Simulation summary

We ran BEEF-vdW on the (100) surface plane of VNbO4 in Cmm2 (9.9 Å film) and found that its net magnetic moment μ is 0.22 μ_B/atom.
We ran DFT (PBEsol) on the (100) surface plane of W4Mn in I4/m (6.9 Å film) and found that its net magnetic moment μ is 0.00 μ_B/atom.
We ran HSEsol on the (100) surface of FeRhCu2 in I-4m2 (7.3 Å film) and found that its net magnetic moment μ is 1.06 μ_B/atom.
When the (110) surface plane of Ba2FeBiO6 in Fm-3m (8.7 Å film) is calculated with r2SCAN+rVV10 (remark: not the ground state), the net magnetic moment μ is 0.37 μ_B/atom.
We ran DFT (r2SCAN) on Pt6Ni5Si in Cmmm and found that its net magnetic moment μ is 0.46 μ_B/atom.
We ran DFT (r2SCAN) on a slab cut parallel to the (010) plane of Fe2Zr3Si4 (about 8 Å thick (on the ordered crystal's own axes), with Mn for the outermost Fe) and found that its net magnetic moment μ is 0.62 μ_B/atom.
When Ba2PrSbO6 in R-3 is calculated with hybrid DFT (HSE06), the net magnetic moment μ is 0.20 μ_B/atom.
We ran hybrid DFT (HSE06) on the (100) surface plane of trirutile nickel tantalate (4.7 Å film) and found that its net magnetic moment μ is 0.22 μ_B/atom.
When a (101) film of Pd2AgCu3 (about 8 Å thick ({310} on the underlying cubic axes), with Ni for the outermost Cu) is calculated with DFT (PBEsol), the net magnetic moment μ is 0.10 μ_B/atom.
When Fe4CoGa2 in R-3m is calculated with hybrid DFT (HSE06), the net magnetic moment μ is 1.78 μ_B/atom.
We ran DFT (r2SCAN) on the (11-20) surface plane of RuTlF6 in R-3m (11.6 Å film) and found that its net magnetic moment μ is 0.38 μ_B/atom.
When Mn4Ir2Rh4Pt2AlGa3 in Fmm2 is calculated with WC, the net magnetic moment μ is 1.11 μ_B/atom.
When FeNb2O6 (iron(II) niobate) in C2/m is calculated with DFT (LDA), the net magnetic moment μ is 0.44 μ_B/atom.
When NpCuPO in P4/nmm is calculated with HISS, the net magnetic moment μ is 0.75 μ_B/atom.
When Fe4Pt4Ni5 in I4/m is calculated with SOGGA, the net magnetic moment μ is 1.28 μ_B/atom.
We ran AM05 on the (110) surface plane of TaNb2Mn3 in P4/mmm (8.6 Å film) and found that its net magnetic moment μ is 0.37 μ_B/atom.